formula & space group & method & real part ε1 of the complex permittivity for 633 nm light & imaginary relative permittivity (2nk) at 633 nm \\
\hline
orthorhombic SnAlCa & Pnma, no. 62 & r2SCAN & -3.0 & 21 \\
orthorhombic Ga3PtHf4 & Pmm2, no. 25 & r2SCAN & -0.88 & 17 \\
tetragonal Bi3La2Sr4O2 & I4/mmm, no. 139 & r²SCAN+rVV10 & 12 & 3.8 \\
ZrNbCu & P4/nmm & r2SCAN & 2.6 & 26 \\